{"formula": "LiCeCu2P2", "sg": "P-3m1", "xc": "HSE06", "theoretical bandgap energy [eV]": 0.00}
{"formula": "chalcopyrite CdSnP2", "sg": "I-42d", "case": "Mn substituting for Cd, 1 in 8", "xc": "PBEsol", "total magnetization of the cell [μ_B]": 5, "maximum spin magnetic moment on a single atom [μ_B]": 3.909}
{"formula": "Au2AgZn", "sg": "P4/mmm", "xc": "PBEsol", "Debye characteristic temperature from elastic data [K]": 173.7}
{"formula": "Pb4SnS2Se3 (010)", "sg": "Cm", "case": "4.2 Å thick layer", "xc": "HSE06", "surface energy γ [J m-2]": 0.14}
{"formula": "As2SSe2", "sg": "R-3m", "case": "2D slab, thickness of 2 layers", "xc": "TM", "E_vac − E_CBM [eV]": 4.43}
{"formula": "YHf4Co5", "sg": "P4/mmm", "case": "(101) surface, 9.2 Å film", "xc": "PBEsol", "near-Fermi-level density of states (DOS, window half-width ≈ 0.2 eV) [states/eV per atom]": 0.815, "spin polarization near EF [%]": -7.04, "maximum spin magnetic moment on a single atom [μ_B]": 0.705}
{"formula": "Cs2RbMnO4", "sg": "Imm2", "xc": "MACE-MPA-0 (machine-learned potential)", "K0 [GPa]": 20}
{"formula": "YCuSi", "sg": "P4/nmm", "case": "In_Si, on 1 of 8 sublattice sites", "xc": "r2SCAN", "near-Fermi-level density of states (DOS, window half-width ≈ 0.4 eV) [states/eV per atom]": 0.374}
{"formula": "Ag2Zn7", "sg": "P-31m", "case": "Ni_Ag, on 1 of 6 sublattice sites", "xc": "r2SCAN", "substitutional energy [eV]": -0.37}
{"formula": "WRh3", "sg": "P63/mmc", "case": "Sr_Rh, on 1 of 18 sublattice sites", "xc": "HSE06", "near-Fermi-level density of states (DOS, window half-width ≈ 0.4 eV) [states/eV per atom]": 0.512}
{"formula": "V2O3", "sg": "Ia-3", "case": "Co substituting for V (site 1 of 2), 1 in 16", "xc": "r2SCAN+rVV10", "near-Fermi-level density of states (DOS, window half-width ≈ 0.4 eV) [states/eV per atom]": 0.416, "spin polarization near EF [%]": 99.52, "total magnetization of the cell [μ_B]": 32, "maximum spin magnetic moment on a single atom [μ_B]": 2.612}
{"formula": "CSi4", "sg": "Imm2", "xc": "r2SCAN", "ΔHf [eV per atom]": 0.14}
{"formula": "Sb2Se2Te", "sg": "R3m", "case": "Ga_Sb (next to 6 Se), on 1 of 14 sublattice sites", "xc": "PET-OMAD-S (machine-learned potential)", "remark": "doubtful: it includes the strain energy of another functional's geometry", "substitutional energy [eV]": -0.20}
{"formula": "InSn2Sb", "sg": "I-42d", "xc": "PBEsol", "lattice parameter a [Å]": 6.537, "unit-cell parameter c [Å]": 13.07, "D_calc [g/cc]": 5.637, "avg. NN distance rNN [Å]": 2.816, "minimum nearest-neighbour distance [Å]": 2.802}
{"formula": "Ca2Rh3Al", "sg": "R-3m", "case": "Al_Ca^{0}, supercell of 24 atoms", "xc": "SOGGA", "near-Fermi-level density of states (DOS, window half-width ≈ 0.4 eV) [states/eV per atom]": 0.682}
{"formula": "Hf3Ta3Ir10", "sg": "P2/m", "xc": "LAK", "near-Fermi-level density of states (DOS, window half-width ≈ 0.4 eV) [states/eV per atom]": 0.407}
{"formula": "CsNa2As", "sg": "Pmmn", "case": "neutral Na vacancy, 32-atom cell", "xc": "r2SCAN", "average nearest-neighbor outward relaxation at the defect site [Å]": -0.209, "maximum change in position of a host atom [Å]": 0.753}
{"formula": "Ni2CuSn4", "sg": "R-3m", "case": "(10-11) surface, 7.1 Å film", "xc": "HSE06", "remark": "doubtful: it includes the strain energy of another functional's geometry", "surface energy γ [J m-2]": 0.88}
{"formula": "Au", "sg": "Fm-3m", "case": "As_Au, on 1 of 27 sublattice sites", "xc": "PET-OMat-S (machine-learned potential)", "substitutional energy [eV]": 0.64}
{"formula": "SnGeSi4", "sg": "P3m1", "case": "In_Ge (next to 1 Ge and 3 Si), on 1 of 6 sublattice sites", "xc": "HSE06", "substitutional energy [eV]": 0.66}
{"formula": "Ti2In5", "sg": "P4/mbm", "case": "Hg_In (site 1 of 2), on 1 of 20 sublattice sites", "xc": "HSE06", "near-Fermi-level density of states (DOS, window half-width ≈ 0.4 eV) [states/eV per atom]": 0.517}
{"formula": "TiMoSi4 (001)", "sg": "C2/m", "case": "21.2 Å thick layer", "xc": "OFR2", "remark": "doubtful: it includes the strain energy of another functional's geometry", "surface energy γ [J m-2]": 1.32}
{"formula": "ZrTi3C2", "sg": "P-3m1", "xc": "r2SCAN+D3(BJ)-ATM", "near-Fermi-level density of states (DOS, window half-width ≈ 0.4 eV) [states/eV per atom]": 0.769}
{"formula": "Mo3VTe8", "sg": "P-6m2", "xc": "vdW-DF-cx", "remark": "doubtful: the moment doesn't fit the electron count, so bands are partly filled on this k-mesh", "maximum spin magnetic moment on a single atom [μ_B]": 0.924}
{"formula": "VWFe2", "sg": "P4/mmm", "xc": "HSE06", "near-Fermi-level density of states (DOS, window half-width ≈ 0.2 eV) [states/eV per atom]": 0.280, "mean Fermi velocity ⟨vF⟩ [10⁵ m/s]": 6.037}
{"formula": "Bi4SO3Te2", "sg": "C222", "xc": "PBEsol", "average volume per atom [Å³ per atom]": 21.5}
{"formula": "Ni5PtAl2", "sg": "I4/mmm", "xc": "EAM (force field)", "G_VRH [GPa]": 40.54, "modulus of elasticity (Hill average) [GPa]": 110.0, "alloy formation enthalpy from the Pm-3m parent compounds Ni3Al and Pt3Al [meV atom⁻¹]": -24.81, "Poisson's ratio (Voigt–Reuss–Hill average)": 0.356, "aggregate compressional wave velocity VP [km/s]": 4.472, "transverse sound velocity vt of the polycrystalline aggregate [km/s]": 2.115}
{"formula": "La2STe2", "sg": "Cmc21", "xc": "N12-SX", "theoretical minimum direct band gap [eV]": 1.883}
{"formula": "Rh8Pt3", "sg": "C2/m", "case": "Au_Rh (site 1 of 4), on 1 of 24 sublattice sites", "xc": "HSE06", "remark": "doubtful: it includes the strain energy of another functional's geometry", "substitutional energy [eV]": 0.72}
{"formula": "FrK2CrO4", "sg": "I-42m", "case": "(100) surface, 9.6 Å film", "xc": "PBEsol", "remark": "doubtful: the cell isn't fully relaxed", "near-Fermi-level density of states (DOS, window half-width ≈ 0.2 eV) [states/eV per atom]": 0.604, "spin polarization near EF [%]": 99.75, "maximum spin magnetic moment on a single atom [μ_B]": 0.949}
{"formula": "TiSn3S6Te2", "sg": "P3m1", "xc": "r2SCAN+D3(BJ)", "lattice parameter a [Å]": 3.694, "unit-cell parameter c [Å]": 24.59}
{"formula": "Mg2Rh (110)", "sg": "I4/mmm", "case": "11.2 Å thick layer", "xc": "WC", "remark": "doubtful: it includes the strain energy of another functional's geometry", "surface energy γ [J m-2]": 1.45}